Calculated properties

low-density amorphous structure of InGaZnO4 at 5.24 grams per cubic centimetre, O atom (bonded to 2 In and 1 Ga; 2.60 Å from the defect) at an O vacancy with one H 2.5 Å away (charge -1; as H on metal; the missing O was bonded to 1 In and 2 Zn; the metals nearest to the vacant site are Zn at 1.2 Å, In at 1.9 Å, Zn at 2.8 Å, Ga at 3.1 Å and Ga at 3.4 Å)
functional: LAK on r2SCAN geometries
remark: such values missed their lab check; a learned potential made the glass; metals trap two of the electrons, and in HSE06 such forms are almost never as stable as charge +1
quadrupole coupling C_Q of ¹⁷O: 3.60 MHz

c(4×4)β reconstruction of clean AlAs(001), reaction Si2H6(g) → SiH3* + SiH3* (dissociative adsorption) at the two atoms of one dimer (bare As and bare As), mid-block dimer, 1.28 nm² cell
functional: r2SCAN+rVV10
remark: not checked against measurements; other bonds change too
reaction energy (from the separated reactants to the product): 0.54 eV

the reaction Rh(acac)(cod)* → Rh(acac)* + cod* on Rh(111) precovered with 5.1 O per nm², 1.57 nm² cell, acac: acetylacetonate, cod: 1,5-cyclooctadiene
functional: optB88-vdW//rev-vdW-DF2
remark: the same calculation in rev-vdW-DF2 missed its lab check on clean surfaces' barriers; the barrier may be far too high, as the path may not begin at the reactant's lowest pose; the clean surface's value is doubtful; only an estimate, as no saddle converged; it binds differently on the clean surface
energy of the transition state less that on the clean surface, both relative to the gas: 1.01 eV

wurtzite gallium mononitride, Ca_Ga–S_N center, charge +1, spin 1/2, about Cs symmetry, nucleus: Ga with 4 N at 1.93 to 1.95 Å, 4.64 Å from the atom with the most spin, mean of 2 alike
functional: PBEsol on HSE06 geometries
quadrupole coupling eQVzz/h of ⁶⁹Ga: -3.98 MHz
net spin on the atom (in its Voronoi cell): 0.003 electrons

SiH2Cl adsorbed on a silicon-terminated TaSi2(10-12) slab precovered with 7.9 bromine atoms per nm², in-plane cell area 1.53 nm²
functional: rev-vdW-DF2
remark: the surface itself rearranges; the layer rearranges into a higher form than its reference, and a lower one may exist; an adsorbed state may be short-lived; the layer has a lower arrangement that the search missed; may include a further rebuilding of the surface
net Bader charge on the adsorbate: 0.05 e
work function change on adsorption: -0.05 eV
highest harmonic wavenumber of the adsorbate: 2204 cm-1

amorphous phase of In-Ga-Zn-O with 1:4:1 cation stoichiometry, Ga atom (bonded to 6 O; 3.85 Å from the defect) at an O vacancy holding two H (charge 0; as two H on metals; the missing O was bonded to 1 In, 1 Ga and 1 Zn; nearest metals Ga at 1.7 Å, Zn at 2.1 Å, In at 2.3 Å, Ga at 3.3 Å and Ga at 3.7 Å)
functional: r2SCAN
remark: not checked against measurements; a learned potential made the glass; with the core hole its sign may differ
initial-state Ga 1s binding-energy shift (relative to its element's mean in the defect-free film): -0.03 eV
initial-state Ga 1s binding-energy shift (relative to the same atom without the defect): 0.02 eV

O vacancy near the interface of nitrided SiO2 on Si0.75Ge0.25(110) strained to Si, 3.4 Å deep in the a-SiO2 layer measured from interface 1, bonded to 2 Si
functional: HSE06
remark: one site in one model; one charge is only metastable; this method missed its lab check; includes rebonding
mass-weighted displacement ΔQ between the charge states (+1/0): 12.0 amu^½ Å

gas-phase abstraction Rh(MeCp)(chd) + NH2 → Rh(cyclo[C(CH2)CHCHCHCH])(chd) + NH3, chd: 1,3-cyclohexadiene
functional: PW6B95-D3(BJ)//ωB97X-D3(BJ)
remark: the same calculation in ωB97M-V missed its lab check on transition metals' reaction enthalpies
reaction enthalpy at 298 K: -71.2 kJ/mol

Si3N4(0001) (β phase, NH2: 6.0 nm⁻², NH: 6.0 nm⁻²), Si atom (in a molecule with no bond to the surface; bonded to 3 O and C) of intact adsorbed SiPh(OMe)3, coverage = 0.67/nm2
functional: r2SCAN ΔSCF on r2SCAN+rVV10 geometries
remark: its lab check passed, but had no case like this
core-level Si 2p3/2 binding energy (from the vacuum level of the adsorbate-free surface, calibrated to one measured line): 106.59 eV
core-level Si 2p3/2 binding-energy shift (relative to the substrate's own line): 1.92 eV
initial-state part of the Si 2p3/2 shift (relative to the substrate's own line): 1.13 eV
final-state (screening) part of the Si 2p3/2 shift (relative to the substrate's own line): 0.79 eV

amorphous oxide of In and Ga in the atomic ratio 3:1, O atom (neighbours Ga at 1.97 Å (which has 5 O), In at 2.24 Å (4 O), In at 2.24 Å (6 O), In at 2.28 Å (5 O); 2.61 Å from the defect) at an O vacancy (charge 0; the missing O was bonded to 3 In and 1 Ga; nearest metals In at 1.7 Å, In at 2.0 Å, Ga at 2.4 Å, In at 2.7 Å and In at 3.6 Å)
functional: HSE06 on r2SCAN geometries
remark: such values missed their lab check; a learned potential made the glass
quadrupole coupling C_Q of ¹⁷O: -1.36 MHz
field-gradient asymmetry η: 0.77

amorphous oxide of In and Zn in the atomic ratio 1:5, Zn atom (bonded to 4 O at 1.90 to 2.07 Å), sample 5, generated by quenching, no defect introduced
functional: r2SCAN with semicore states
remark: such values missed their lab check; a learned potential made the glass
quadrupole coupling C_Q of ⁶⁷Zn: 25.0 MHz

amorphous Ga-Zn oxide (Ga:Zn = 5:1), Ga atom (bonded to 4 O at 1.83 to 1.90 Å) (the 3rd highest in coupling of 3 such), defect-free, quenched sample 7
functional: LAK on r2SCAN geometries
remark: such values missed their lab check; a learned potential made the glass
quadrupole coupling C_Q of ⁷¹Ga: -17.8 MHz

(100) face of HfN with no adsorbed species, recoil ejection of Hf from the surface, primary knock-on atom Hf, 0.14 Å deeper than the outermost atom, 5 Hf–N bonds to the slab, directed along the normal toward vacuum, 0.82 nm² cell, 0 K
functional: r2SCAN molecular dynamics
remark: not checked against measurements
outward kinetic energy left to the Hf once it has escaped (estimated after a recoil of 10.5 eV): 0.47 eV
outward kinetic energy left to the Hf once it has escaped (estimated after a recoil of 13.56 eV): 3.61 eV

inward diffusion of B at the Mo(111) surface, 1.9 B atoms/nm², from its most stable site on the surface to that up to 2.15 Å deep
functional: rev-vdW-DF2 + harmonic transition-state theory
remark: not checked against measurements; a whole plane shifted sideways, so it may depend on the slab's size
log10 of the rate constant in s⁻¹ (200 °C): -13.2
log10 of the rate constant in s⁻¹ (300 °C): -8.9
log10 of the rate constant in s⁻¹ (400 °C): -5.8

Si(100)-(2×1) with one OH and one H on each dimer, all OH on the same side of the dimer row, one impact of a neutral 25 eV Ar atom, normal incidence (θ = 0°), target point 0.1 Å from the highest Si atom, passing 0.97 Å from H 2.0 Å above the top and 0.73 Å from O 1.5 Å above the top, slab held at 0 K, depth below the uppermost host atom (negative values above it)
functional: r2SCAN molecular dynamics
remark: the total energy wasn't well conserved; one trajectory, not a mean
kinetic energy of the projectile (at 39.3 fs): 6.36 eV
kinetic energy of the projectile (at 53 fs): 2.25 eV
kinetic energy of the projectile (at 128.1 fs): 0.40 eV
kinetic energy of the projectile (at 209.5 fs): 0.52 eV
kinetic energy of the projectile (at 247.2 fs): 0.62 eV
kinetic energy of the projectile (at 313.6 fs): 0.74 eV

HI adsorbate on the NiSi(111) slab with mixed Ni–Si termination and a pre-existing I adlayer of 6.0 atoms/nm², in-plane cell area 1.16 nm²
functional: optB88-vdW//rev-vdW-DF2
remark: the same calculation in rev-vdW-DF2 missed its lab check on clean surfaces; an adsorbed state may be short-lived
adsorption energy (negative if bound): -0.34 eV
change in adsorption energy from the clean surface (positive if weaker): 0.08 eV

Zn2SnO4 [P4122], Gd on Sn's site
functional: HSE06
distance from the Gd atom to its nearest neighbour, O (charge +1): 2.18 Å
displacement of the Gd atom from the lattice site (charge +1): 0.28 Å
distance from the Gd atom to its nearest neighbour, O (charge -1): 2.19 Å
displacement of the Gd atom from the lattice site (charge -1): 0.15 Å

SiH2Cl adsorbed on Si-terminated MnP-type RhSi(011) (axes b < a < c) precovered with 10.1 F per nm², in-plane cell area 1.58 nm²
functional: rev-vdW-DF2
remark: the surface itself rearranges; an adsorbed state may be short-lived; the layer has a lower arrangement that the search missed; may include a further rebuilding of the surface
net Bader charge on the adsorbate: 0.49 e
work function change on adsorption: -0.20 eV
highest harmonic wavenumber of the adsorbate: 2010 cm-1

O vacancy near the interface of SiO2 deposited on the polar faces of GaN, 1.2 Å into the amorphous SiO2 from interface 1, the Ga face, (0001), of GaN against SiO2, total charge 0, reaction: the O vacancy + H2 → 2 H on its cations
functional: r2SCAN+rVV10 + transition-state theory with a kT/h prefactor
remark: one path at one site in one model; more than one step, with one saddle converged; not checked against measurements
log10 of the zero-point-corrected forward rate per second (at 125 °C): -8.6
log10 of the zero-point-corrected forward rate per second (at 400 °C): 0.4
log10 of the zero-point-corrected reverse rate per second (at 125 °C): -18.3
log10 of the zero-point-corrected reverse rate per second (at 400 °C): -5.3

unsaturated Ge bond with Ge_2Si back-bonds near the SiO2/Si0.25Ge0.75(001) interface, Si0.25Ge0.75 being strain-free, 0.5 Å into the Si0.25Ge0.75 from interface 2, total charge 0, reaction: Ge• + HCl → Ge-Cl + H
functional: RPBE
remark: one path at one site in one model; not checked against measurements
energy of the initial state relative to the neutral dangling bond alone and HCl in the gas: 0.42 eV
energy of the final state relative to the neutral dangling bond alone and HCl in the gas: 1.80 eV
reaction energy from separated reactants to separated products: 1.55 eV

free-standing (211) slab of antipolar orthorhombic (Pbca) Hf0.5Zr0.5O2 with 5 cation layers, indexing basis (a, b, c) = (10.0, 5.2, 5.1) Å, interleaved Hf and Zr planes, ε_∥ = +3% (biaxial), both faces bare
functional: r2SCAN on r2SCAN+rVV10 geometries
remark: not checked against measurements
energy of the equally strained crystal that it was cut from relative to the bulk monoclinic (P21/c) phase without strain: 100.8 meV per cation

Fe_i (within the layer) in free-standing single-layer InSe
functional: HSE06
remark: the same atoms are lower as another defect; not checked against measurements
binding energy of the free neutral atom to the sheet (positive if bound): 1.23 eV

the gas-phase ligand exchange IrH3F3 + BH3 → IrH4F2 + BH2F
functional: CCSD(T)//ωB97X-D3(BJ)
remark: not checked against measurements; a species has a lower, rearranged form; strong spin-orbit coupling is left out; a species is a high-lying quartet, not what would really form
reaction enthalpy at 298 K: -164.4 kJ/mol

MoF6 adsorbed on hydroxylated monoclinic HfO2(001), with 7.6 bridging OH per nm², coverage 0.95 per nm², reacted: split into MoOF5 (with O from the surface, on Hf) and F (on Hf), 1 Mo-F bond opened
functional: RPBE-D3//r2SCAN+rVV10
remark: not checked against measurements; other products may be lower
reactive adsorption energy from the gas (negative if exothermic): -2.54 eV